First-principles data

Task: estimate the r2SCAN+rVV10 result for a polar o-phase (Pca21) Hf0.5Zr0.5O2 (001) film with 6 layers of metal ions and vacuum on both sides (H2O coverage of 3 per 26 Å² on each side, polar axis along [001], Hf and Zr on alternating planes, faces identified by the as-cut polarization) (remark: not checked against measurements; the film left that phase as it relaxed, and what it became depends on the search).
Answer: mean bond length of O bound to 4 cations (at the polarization's positive face) 2.23 Å, mean Bader charge of O bound to 4 cations (at the polarization's positive face) -1.33 e, mean bond length of OH bound to 2 cations (at the polarization's positive face) 2.21 Å, mean Bader charge of OH bound to 2 cations (at the polarization's positive face) -0.68 e and mean Bader charge of H2O bound to no cations (at the polarization's positive face) -0.01 e

Q: What does r2SCAN+rVV10 give for a free-standing (110) slab of tetragonal (P42/nmc) ZrO2 with 6 cation layers (NH3 adsorbed on both surfaces at 2 per 26 Å² each, indexed to lattice parameters 3.6, 3.6 and 5.2 Å) (remark: not checked against measurements; it may have no barrier to the lower form; only metastable)?
A: The mean bond length of O bound to 4 cations (at the surface) is 2.23 Å, the mean Bader charge of O bound to 4 cations (at the surface) is -1.35 e, the mean bond length of OH bound to 2 cations (at the surface) is 2.20 Å and the mean Bader charge of OH bound to 2 cations (at the surface) is -0.74 e.

Q: What does r2SCAN+rVV10 give for a free-standing (001) film of 6 cation layers cut from polar orthorhombic (Pca21) HfO2 (polar axis c, 1×2 cell, with 1 × (F⁻ added on the positive face and O replaced by F on the negative face) per 52 Å² cell) (remark: not checked against measurements)?
A: The mean bond length of O bound to 4 cations (at the polarization's negative face) is 2.22 Å and the mean Bader charge of O bound to 4 cations (at the polarization's negative face) is -1.36 e.

Task: estimate the r2SCAN+rVV10 result for a free-standing θ-Al2O3(001) slab (C2/m) with 6 cation layers (indexed on a 11.8 × 2.9 × 5.6 Å cell, 2×1 cell, with 2 × (O replaced by 2 F) on each face per 34 Å² cell) (remark: not checked against measurements).
Answer: mean bond length of O bound to 4 cations (at the surface) 1.94 Å and mean Bader charge of O bound to 4 cations (at the surface) -1.68 e